optB88-vdW//r²SCAN+rVV10 run on amorphous Al2O3 surface bearing 7.2 OH groups per nm², reaction O-[C3H7Cl2Si]* + MoCl5 → O-MoCl4* + [C3H7Cl2Si]Cl at a full inhibitor layer of trichloro(propyl)silane (bound by Si(nPr)Cl3 + H* → SiC3H7Cl2* + HCl; 2.7 per nm²), less one molecule per cell,, supercell area of 1.11 nm² (remark: not checked against measurements; an unconfirmed saddle; one patch of a glass that a learned potential made; the slab has a lower form) finished: transition-state energy relative to the separated reactants = 0.14 eV, surface reaction barrier starting from the adsorbed state = 1.58 eV
optB88-vdW//r²SCAN+rVV10 run on clean Ru(0001) surface, reaction Ru(tmm)(CO)3 → C7H5O3Ru* + H* (by C-H scission; Ru(tmm)(CO)3 = tricarbonyl(trimethylenemethane)ruthenium) at a full inhibitor layer of ethanethiol (bound by EtSH → C2H5S* + ½ H2; 6.3 per nm²), supercell area of 1.57 nm² (remark: not checked against measurements; a higher saddle may lie on the way; the inhibitors move aside, over an unknown barrier) finished: transition-state energy relative to the separated reactants = 2.64 eV, surface reaction barrier starting from the adsorbed state = 3.09 eV, increase in TS energy caused by the inhibitor, relative to the uninhibited surface, each at its best site = 5.36 eV
optB88-vdW//r²SCAN+rVV10 run on amorphous HfO2 surface bearing 6.7 OH groups per nm², reaction O-H* + HfCl4 → O-HfCl3* + HCl at a full inhibitor layer of butylamine (bound by BuNH2 + OH* → C4H10N* + H2O; 4.2 per nm²), less one molecule per cell,, supercell area of 1.19 nm² (remark: not checked against measurements; an unconfirmed saddle; one patch of a glass that a learned potential made) finished: transition-state energy relative to the separated reactants = -0.94 eV, surface reaction barrier starting from the adsorbed state = 1.01 eV, increase in TS energy caused by the inhibitor, relative to the uninhibited surface, each at its best site = 0.55 eV
ωB97M-V//r²SCAN+rVV10 run on amorphous Si3N4 with 4.3 NH2 and 4.3 NH per nm², reaction [C5H9O2]* + Hf(NMe2)4 → NMe2* + [C5H9O2]Hf(NMe2)3 (Hf(NMe2)4 = tetrakis(dimethylamido)hafnium) at a full inhibitor layer of pivalic acid (bound by tBuCOOH + NH2* → C5H9O2* + NH3; 3.4 per nm²), 1.16 nm² cell (remark: not checked against measurements; from a constrained structure, not a true saddle; its edge-sharing tetrahedra may be unusually reactive; one patch of a glass that a learned potential made; other bonds change too; the slab has a lower form) finished: transition-state energy relative to the separated reactants = 5.00 eV, surface reaction barrier starting from the adsorbed state = 5.75 eV
RPBE//r²SCAN+rVV10 run on bare TiN(100), reaction HexSH → C6H13S* + H* (by S-H scission, with the H going to the surface's N; HexSH = hexanethiol), 1.16 nm² cell (remark: r2SCAN+rVV10 missed its lab check on barriers) finished: transition-state energy relative to the separated reactants = 0.62 eV
optB88-vdW//r²SCAN+rVV10 run on H-passivated Si(100)-2×1 with each dimer atom bonded to one H, reaction Si-H* + Ru(cymene)(chd) → Si-Ru(chd)(cymene·H)* (Ru(cymene)(chd) = (1,3-cyclohexadiene)(p-cymene)ruthenium), supercell area of 1.18 nm² (remark: r2SCAN+rVV10 missed its lab check on barriers; a higher saddle may lie on the way; a lower path may exist) finished: transition-state energy relative to the separated reactants = 0.17 eV
rev-vdW-DF2//r²SCAN+rVV10 run on clean Cu(111) surface, reaction Ru(EtCp)2 → C14H17Ru* + H* (by C-H scission; Ru(EtCp)2 = bis(ethylcyclopentadienyl)ruthenium) at a full inhibitor layer of pyrrole (bound by pyrrole → C4H4N* + ½ H2; 4.0 per nm²), less one molecule per cell,, supercell area of 1.48 nm² (remark: not checked against measurements) finished: transition-state energy relative to the separated reactants = 0.83 eV, surface reaction barrier starting from the adsorbed state = 1.79 eV, increase in TS energy caused by the inhibitor, relative to the uninhibited surface, each at its best site = 0.49 eV, energy change of reaction from isolated reactants to adsorbed products = 0.53 eV
HSE06-D3(BJ)//r²SCAN+rVV10 run on Co native oxide surface model: wurtzite CoO(0001), 5.7 OH/nm², all bridging, reaction MoO2Cl2 → MoO2Cl* + Cl* at a full inhibitor layer of acetic acid (bound by AcOH + OH* → C2H3O2* + H2O; 5.7 per nm²), supercell area of 1.40 nm² (remark: not checked against measurements; from a constrained structure, not a true saddle) finished: transition-state energy relative to the separated reactants = 0.81 eV, increase in TS energy caused by the inhibitor, relative to the uninhibited surface, each at its best site = 3.38 eV
HSE06-D3(BJ)//r²SCAN+rVV10 run on amorphous SiO2 with 4.1 OH per nm², reaction O-H* + AlMe2(OiPr) → O-AlMe(OiPr)* + CH4 (AlMe2(OiPr) = isopropoxodimethylaluminium) at a full inhibitor layer of (dimethylamino)trimethylsilane (bound by SiMe3(NMe2) + H* → SiC3H9* + C2H7N; 2.8 per nm²), less one molecule per cell,, 1.45 nm² cell (remark: not checked against measurements; an unconfirmed saddle; one patch of a glass that a learned potential made; the slab has a lower form) finished: transition-state energy relative to the separated reactants = -0.40 eV, surface reaction barrier starting from the adsorbed state = 0.70 eV, increase in TS energy caused by the inhibitor, relative to the uninhibited surface, each at its best site = 0.71 eV
rev-vdW-DF2 on r²SCAN+rVV10 geometries run on organosilicate glass (SiCOH) with one methyl group to each Si (modelled as Si22C22O33H66), reaction Si-CH3 + HF → Si-F + CH4 of one molecule with one Si-CH3 bond, lowest found in a search over such bonds (remark: barely checked against measurements; the glass is a bond-switching model; probably about 0.2 eV too low, to judge by coupled cluster on molecules) finished: saddle-point energy (isolated molecule + pristine glass taken as zero) = 1.23 eV
HSE06-D3(BJ)//r²SCAN+rVV10 run on a-WO3 with 4.1 OH/nm² (W native oxide model), reaction O-H* + SiMe2(NMe2)2 → O-SiMe2(NMe2)* + HNMe2 (with further changes of bonds; SiMe2(NMe2)2 = bis(dimethylamino)dimethylsilane), supercell area of 1.46 nm² (remark: r2SCAN+rVV10 missed its lab check on barriers; a lower path may exist; one patch of a glass that a learned potential made; other bonds change too; the saddle may be that of another motion) finished: transition-state energy relative to the separated reactants = -1.42 eV, largest barrier from a minimum on the path itself = 0.31 eV
rev-vdW-DF2 on r²SCAN+rVV10 geometries run on La2Si2O7 glass, reaction La-O + H2O → La-OH + H-O of one molecule with one La-O bond, for cleavage of one typical La–O bond of length 2.64 Å, La center bound to 8 O, departing O bound to 1 Si and 3 La, angles at O of 94°, 98° and 113° to the bond (remark: barely checked against measurements; a learned potential made the glass; other bonds change too; probably about 0.2 eV too low, to judge by coupled cluster on molecules; the search is unsure in glasses with a metal; the attacked bond doesn't fully break; a higher saddle may lie on the way) finished: saddle-point energy (isolated molecule + pristine glass taken as zero) = 0.47 eV, barrier to reaction from the molecule's energetically most favourable state beside the bond = 1.25 eV